Computed values

K$_{5}$AgO$_{2}$Cl$_{2}$ in Cmmm, orthorhombic by DFT (r2SCAN) → calculated maximum gap around the Fermi energy 2.332 eV, calculated energy gap between occupied and unoccupied states 2.332 eV
Fe$_{6}$GaAl in P4/mmm, tetragonal, germanium substitutional on aluminum (Ge$_\text{Al}$), 1 of 4 replaced by DFT (r2SCAN) → unit-cell edge length a 3.643 angstrom, c 7.283 angstrom, average distance from the dopant site to its 12 nearest neighbors 2.577 angstrom, relative variation of the volume per atom 0.025 %
Sc2AuAg3 in P4mm, Cd substituting for Ag (next to 5 Ag and 5 Sc), 1 in 12 by DFT (r2SCAN) → substitutional energy 0.04 eV
Rh$_{3}$Pt in P6$_{3}$/mmc, hexagonal, (0001) surface, 6.6 Å thick film by rev-vdW-DF2 → electronic DOS in a window of about ±0.2 eV centered on the Fermi energy 1.892 states/eV per atom
Ir2RhAl8 in Immm by hybrid DFT (HSE06) → electronic DOS in a window of about ±0.4 eV centered on the Fermi energy 0.189 states/eV per atom
Ag$_{4}$Al$_{7}$ in P1, triclinic by DFT (LDA) → electronic DOS in a window of about ±0.4 eV centered on the Fermi energy 0.315 states/eV per atom
Rh$_{4}$Ni$_{5}$, (100) thin film, ~8 Å thick ({110} of the parent cubic lattice), outermost Ni replaced by Pt by hybrid DFT (HSE06) → electronic DOS in a window of about ±0.2 eV centered on the Fermi energy 0.409 states/eV per atom, spin polarisation in the vicinity of the Fermi level -45.47 %, maximum spin magnetic moment on a single atom 1.328 Bohr magnetons
Ag2In2GeO6 in C2/m, neutral In vacancy, 33-atom cell by v2-sregTM (remark: doubtful: the moment doesn't fit the electron count, so bands are partly filled on this k-mesh) → cell spin magnetic moment 1.185 Bohr magnetons, maximum spin magnetic moment on a single atom 0.195 Bohr magnetons
K2S2O5 in P21/m, (010) surface, 12.3 Å film by DFT-PBEsol → surface energy 0.26 J m-2
Ca$_{2}$Rh$_{3}$NiGa$_{4}$ in P$\bar{4}$m2, tetragonal, neutral calcium self-interstitial (Ca$_\text{i}$), 30 atoms/cell by DFT-PBEsol → electronic DOS in a window of about ±0.4 eV centered on the Fermi energy 0.431 states/eV per atom
L12 CrCo$_{3}$ by HISS (remark: doubtful: the cell isn't fully relaxed) → electronic DOS in a window of about ±0.4 eV centered on the Fermi energy 0.352 states/eV per atom, spin polarisation in the vicinity of the Fermi level -46.05 %, maximum spin magnetic moment on a single atom 3.118 Bohr magnetons
CaNi$_{2}$Ga in P6$_{3}$/mmc, hexagonal, (10$\bar{1}$0) surface, 10.6 Å thick film by vdW-DF2 (remark: doubtful) → electronic DOS in a window of about ±0.2 eV centered on the Fermi energy 0.767 states/eV per atom